Calculated properties

Crystal, Space group, System, Theory, Remark, Result
gas-phase reaction MoCp2H2 + NH3 → MoCp2H(NH2) + H2, -, -, transition-state theory on PBE0-D3(BJ), not checked against measurements; the barrier from the reactants' complex may be much higher, log10 of the effective first-order rate constant in s⁻¹ for 100 Pa of coreactant at 200 °C -25.4; log10 of the effective first-order rate constant in s⁻¹ for 100 Pa of coreactant at 300 °C -20.4; log10 of the effective first-order rate constant in s⁻¹ for 100 Pa of coreactant at 400 °C -16.8
gas-phase ion-pair formation e⁻ + BH2Me → BH2⁺ + CH3⁻ + e⁻, -, -, PBE0-D3(BJ)//ωB97X-D3(BJ), not checked against measurements, thermochemical reaction threshold ΔE(0 K) 12.92 eV
alpha-Al2O3, -, "Fe at the Al position, charge 0, spin 5/2, about C3 symmetry, nucleus: Fe with 6 O at 1.92 to 2.07 Å, part of the defect and with the most spin", PBEsol on HSE06 geometries, -, Voronoi spin population of the atom 4.040 electrons
CH2NH2(a) → CHNH2(a) + H(a) on the Mo(111) facet, -, -, harmonic transition-state theory on r2SCAN+rVV10//rev-vdW-DF2, the same calculation in rev-vdW-DF2 missed its lab check on barriers, log10(k_f/s⁻¹) at 200 °C 6.8; log10(k_f/s⁻¹) at 300 °C 7.9; log10(k_f/s⁻¹) at 400 °C 8.7; log10 of the reverse reaction rate per site in s⁻¹ at unit coverages and 300 °C 6.7
InGaZnO4 with an amorphous structure, -, "In atom (neighbours O at 2.09, 2.11, 2.11, 2.20 and 2.39 Å; nearest metal Zn at 3.28 Å; 2.47 Å from the defect) at an O vacancy holding one H (charge 0; as H on metal; the missing O was bonded to 3 In and 1 Ga; nearest metals Ga at 1.7 Å, In at 2.0 Å, In at 2.3 Å, In at 2.5 Å and Ga at 3.4 Å)", r²SCAN, not checked against measurements; a learned potential made the glass; this method's Ga and In couplings were 30 to 70% too small in two measured radicals; the isotropic part lacks core polarization; this form is never the stable one in HSE06, ¹¹⁵In isotropic hyperfine coupling constant 203 MHz; principal ¹¹⁵In hyperfine coupling constant of least magnitude 200 MHz; ¹¹⁵In HFCC (intermediate-magnitude principal component) 201 MHz; ¹¹⁵In A-tensor principal value (largest by absolute value) 208 MHz
zinc blende Al0.75Sc0.25N doped with 2.08% In on the cation sites, -, "fully relaxed, single Al35Sc12InN48 SQS", r²SCAN, not checked against measurements, a-axis length 4.509 Å
"freestanding HfO2 membrane with (110) faces and 4 cation layers, derived from the tetragonal P42/nmc polymorph", -, "indexed to lattice parameters 3.6, 3.6 and 5.2 Å, clean slab with relaxed in-plane lattice vectors, no symmetry breaking allowed, areas of the bulk-truncated slab", r2SCAN+rVV10, not checked against measurements; keeps its phase only while its symmetry is held; the k-mesh can miss a band edge, bulk-referenced electron affinity (average of the two surfaces) 3.27 eV
Ca/Zr co-substituted wurtzite GaN with cation-site fractions of 16.7% Ca and 16.7% Zr, -, "zero stress, one Ga32Ca8Zr8N48 special quasirandom structure (SQS), single-domain", HSE06, the same calculation in r2SCAN+rVV10 missed its lab check, "piezoelectric tensor component d33 11.0 pm/V; piezoelectric tensor component d31 -4.9 pm/V; piezoelectric tensor component d15 -4.0 pm/V; d33,f piezo coefficient of a clamped thin film (c-axis direction) 6.15 pm/V"
K adatom on free-standing monolayer 2H-MoS2, -, -, rev-vdW-DF2, depends on the cell's size; not checked against measurements, binding energy of the free neutral atom to the sheet (positive if bound) 1.73 eV
fluorine–titanium neutral-atom pair in isolation, -, "lowest-lying state found, measured from the free-atom dissociation limit", scalar-relativistic LDA, not checked against measurements, interaction energy at a separation of 0.9 Å 43.27 eV; interaction energy at a separation of 1 Å 24.49 eV; interaction energy at a separation of 1.1 Å 12.22 eV; interaction energy at a separation of 1.2 Å 3.981 eV; interaction energy at a separation of 1.3 Å -1.241 eV; interaction energy at a separation of 1.4 Å -4.378 eV
reaction Ti(N(CH3)2)(NH3)(Cp)* → Ti(N(CH3)2)(NH2)(Cp)* + H* on N/Ti-terminated TiN(100), -, -, r2SCAN+rVV10//rev-vdW-DF2, this method puts whole depositions too far uphill, "reaction energy E_rxn, non-interacting separate adsorbates -0.90 eV"
"aqueous conversion of [Cu(C2H7NO)(OH)(H2O)2]⁺ (square pyramidal, doublet, ligand bound by 1 alcohol OH and 1 amine N, protonated at coordinated alcohol O) to [Cu(C2H6NO)(H2O)3]⁺ (square pyramidal, doublet, ligand bound by 1 alcohol O and 1 amine N)", -, "balanced by liquid water; ligand, in any protonation state: ethanolamine", ωB97M-V/SMD//B3LYP-D4 with no outer waters, not checked against measurements, standard Gibbs energy change at 25 °C -0.9 kJ mol⁻¹
polar orthorhombic (Pca21) ZrO2 with Ce on 6.25% of the cation sites, -, "(111) film at +1% biaxial strain, one quasi-random Zr30Ce2O64 cell", r2SCAN+rVV10, -, ⟨Z*⟩ of Ce 5.52 e; ⟨Z*⟩ of Zr 5.40 e; ⟨Z*⟩ of O -2.71 e
SiClCH3 on Si-terminated NbSi2(10-12), -, -, rev-vdW-DF2, this method missed its lab check, "formation energy relative to CH4(g), SiH4(g), HCl(g) and H2(g) -1.22 eV"
HfSiO4, "I41/amd, tetragonal", "B at the Si position, global-minimum configuration found for each charge state", DD-r2SCAN, not checked against measurements, "lowest principal value of the force dipole tensor at defect charge q = -1, Fermi level at the top of the valence band (positive when it dilates the crystal) -13.4 eV; intermediate principal value of the elastic dipole tensor (positive = expansive) for charge state -1, Fermi level at the VBM -8.5 eV; P_max(q = -1, E_F = E_VBM), largest eigenvalue of the elastic dipole tensor (positive = expansion) -8.5 eV"
H adatom on Rh(111), -, -, PBEsol, not checked against measurements, adsorption energy relative to the free atom (negative = bound) -3.050 eV
GaN, -, "Mn at the Ga position, uncharged, 4 unpaired e⁻", PBEsol, "from a small supercell, whose images affect the defect strongly", distance between Mn and its 3 nearest N neighbours 1.95 Å; separation between manganese and its 4th closest neighboring nitrogen atom 1.97 Å
amorphous SiO2 with 4.1 OH/nm², -, "reaction O-H* + Hf(MeCp)2Me(OMe) → O-Hf(MeCp)2(OMe)* + CH4 (Hf(MeCp)2Me(OMe) = methoxo(methyl)bis(methylcyclopentadienyl)hafnium) at a full inhibitor layer of trimethoxy(propyl)silane (bound by Si(nPr)(OMe)3 + H* → SiC5H13O2* + CH4O; 2.8 per nm²), less one molecule per cell,, 1.45 nm² slab cell, gas phase at 10 Pa", transition-state theory on r2SCAN+rVV10, not checked against measurements; a spectator ligand has slipped on or left its metal; an unconfirmed saddle; one patch of a glass that a learned potential made; the separated products may be too high; the slab has a lower form; with estimated vibrations, "log10 of the net rate per site in s⁻¹ at 150 °C, ignoring competing reactions -5.7; log10 of the net rate per site in s⁻¹ at 250 °C, ignoring competing reactions -5.2; log10 of the net rate per site in s⁻¹ at 350 °C, ignoring competing reactions -4.8"
Si–N bond cleavage in Si(OH)3-N(SiH3)2 (a silicon nitride cluster model) by HF2⁻ with NH4⁺ in aqueous solution, -, "3 extra explicit H2O, [preassociated etchant] = 1 M, associative mechanism", ωB97M-V/C-PCM//B3LYP-D4, this method missed its lab check; the change with temperature is unreliable; ωB97M-V's Si-N barriers are far below those from measured etch rates, log10 of the Eyring rate constant per bond (s⁻¹) at 80 °C and 1 M preassociated etchant 1.5
transition state for H diffusion into Al-terminated Al3Ta(110), -, "the most weakly bound atom of an adsorbed layer of 10.0 H atoms/nm² (7 per cell), with the others left on the surface, between its most stable site up to 2.15 Å deep and that 2.15 to 5 Å deep", rev-vdW-DF2, -, maximum host displacement Δr_max due to all H atoms in the cell 0.41 Å; energy cost of the host-lattice distortion caused by all H atoms in the cell together 0.97 eV
Zn at the Σ = 9 (221)[1-10] symmetric tilt grain boundary in fcc Cu, -, "on Cu sites, solute coverage 5.21 atoms/nm²", PBEsol + Landauer transport, the same calculation in r2SCAN missed its lab check on pure metals' clean boundaries; may not be converged, solute contribution to the specific grain boundary resistance 0.015 fΩ m²; Sharvin-corrected specific resistance 0.262 fΩ m²; average electron reflection coefficient 23.0 %; G/A (Landauer) 0.8780 ×10¹⁵ S/m²
PtSi, Pnma, interstitial F, r²SCAN, "not checked against measurements; the crystal distorts easily, so it may depend on the cell; a host atom left its site as it relaxed", "defect formation energy relative to the lowest-energy F site at the Pt-rich limit where a native defect becomes spontaneous 1.17 eV; defect formation energy relative to the lowest-energy F site at the Si-rich limit where a native defect becomes spontaneous 1.71 eV; defect formation energy relative to the lowest-energy F site, with chemical potentials halfway between their extremes 1.43 eV"
fluorinated (-111) facet of m-ZrO2 carrying 18.0 F per square nanometre, -, "reaction Zr* + 4 F* + 4 SiCl4(g) → Zr vacancy + ZrCl4(g) + 4 SiFCl3(g) at a top Zr atom (originally bonded to already come out onto the surface, 6.4 Å from its site, and has 6 F), reconstructed surface, 1.33 nm² cell", HSE06-D3(BJ)//r2SCAN+rVV10, "r2SCAN+rVV10 missed its lab check on which materials etch; the surface has many rebuilt forms, and lower ones may exist; the surface is metastable, as it has a lower form", energy of the overall reaction per atom removed 1.28 eV
gas-phase dissociative electron attachment e⁻ + Si(iBu)Cl3 → Si(iBu)Cl2⁻ + Cl, -, -, B2GP-PLYP-D3(BJ)//ωB97X-D3(BJ), not checked against measurements, thermochemical reaction threshold ΔE(0 K) 2.56 eV